| Compound | Symmetry | System | Functional | Remark | Result |
|---|---|---|---|---|---|
| Ge4SSe3 | P21/m | sheet, 1 layer | DFT (LDA) | - | hole effective mass mh* harmonically averaged over directions 0.306 mₑ |
| uranium diarsenide (010) surface | No. 62 | t_film = 3.8 Å | DFT-PBEsol | - | surface energy σ 1.03 J m-2 |
| Ca1 Ga1 Ge1 Pd2 | No. 129 | neutral gallium self-interstitial (Gaᵢ), 30-atom cell, chemical potentials of the pure elements | BEEF-vdW | doubtful: it includes the strain energy of another functional's geometry | defect formation energy 2.03 eV |
| Cl4 Cs2 F2 Se1 | No. 139 | - | r2SCAN50 | - | calculated largest energy gap near the Fermi level 6.082 eV; calculated HOMO-LUMO gap 6.082 eV |
| Ba2 Ga1 Pt1 (112̄0) surface | No. 160 | t_film = 9.0 Å | rev-vdW-DF2 | - | vacuum work function 2.76 eV |
| Au4 Co3 Sc2 | No. 69 | - | DFT-r2SCAN | - | formation energy per atom -0.45 eV/atom |
| EuNiGe3 | I4mm | (100) surface, 8.6 Å film | DFT-PBEsol | - | density of states within about 0.2 eV of the Fermi energy 1.057 states/eV per atom; spin polarisation near the Fermi level 70.97 %; largest on-site spin moment 6.739 μB |
| Hf4 Pd1 | No. 139 | zirconium replacing hafnium (Zr_Hf) (13-fold site), 1 of 20 replaced | PET-OMat-S (machine-learned potential) | - | energy of substitution 0.02 eV |
| Al1 Co1 Y2 (110) surface | No. 123 | t_film = 9.6 Å | DFT-PBEsol | - | calculated VBM–CBM gap 0.00 eV |
| Ca3 Cu7 Zn2 | No. 12 | - | N12 | - | density of states within about 0.4 eV of the Fermi energy 0.469 states/eV per atom |
| Ca2 N2 S1 (010) surface | No. 15 | t_film = 7.7 Å | DFT-PBEsol | - | surface energy σ 0.73 J m-2 |
| tantala | No. 65 | rhenium replacing tantalum (Re_Ta), 1 of 8 replaced | r2SCAN+D3(BJ) | doubtful: differences from other cells or methods may come from unequal k-meshes, smearings or other settings | largest on-site spin moment 0.962 μB |
| Al2Se3 | P3m1 | sheet, 2 layers | DFT (LDA) | doubtful | ionization energy 6.63 eV |
| RbAg2Cl3 | - | (010) film, about 8 Å thick (on the ordered crystal's own axes), with Au for the outermost Ag | HISS | - | calculated VBM–CBM gap 2.74 eV |
| AgInSn2 | P4/mmm | - | OFR2 | - | calculated VBM–CBM gap 0.00 eV |
| S8 Sn3 Ta1 | No. 10 | neutral copper interstitial defect (Cuᵢ), 24-atom cell, chemical potentials of the pure elements | r2SCAN+D3(BJ) | - | defect formation energy -0.16 eV |
| Al1 Ir4 | - | slab cut parallel to the (100) plane, ≈9-Å-thick layer, film plane {310} in the underlying cubic frame | BEEF-vdW | - | calculated VBM–CBM gap 0.00 eV |
| Al1 Ga1 In2 P4 | No. 6 | neutral missing indium atom (v_In) (site 2 of 4), 32-atom cell, chemical potentials of the pure elements | DFT-PBEsol | - | defect formation energy 3.96 eV |
| NiAs-type AlP | P63/mmc | Ge substituting for P, 1 in 24 | DFT-r2SCAN | - | lattice constant a 3.615 Å; c-axis lattice parameter 5.694 Å; mean dopant–neighbour distance over the 6 closest atoms 2.594 Å; relative change in mean atomic volume 0.766 % |
| Cd1 Hg1 Te4 Zn2 | No. 8 | - | Stillinger-Weber (force field) | - | arithmetic mean of the Voigt and Reuss shear moduli 18.60 GPa; Hill-averaged Young's modulus 49.39 GPa; Poisson's ratio (Voigt–Reuss–Hill average) 0.328; longitudinal wave velocity of the polycrystalline aggregate 3.371 km/s; polycrystalline shear wave velocity 1.706 km/s; Debye temperature from elastic constants 181.2 K |
| Cr2 Rh3 Zn1 (110) surface | No. 123 | t_film = 8.5 Å | DFT-r2SCAN | doubtful | vacuum work function 4.51 eV |
| Hf2 Ta3 (001) surface | No. 12 | t_film = 5.8 Å | DFT-r2SCAN | - | surface energy σ 2.36 J m-2 |
| tetragonal calcium tungsten oxide | - | gold replacing tungsten (Au_W), 1 of 8 replaced | DFT-r2SCAN | - | calculated largest energy gap near the Fermi level 1.423 eV; calculated HOMO-LUMO gap 0.369 eV |
| Mo2 Ta3 W2 (100) surface | No. 2 | t_film = 8.1 Å | DFT-r2SCAN | - | density of states within about 0.2 eV of the Fermi energy 0.760 states/eV per atom |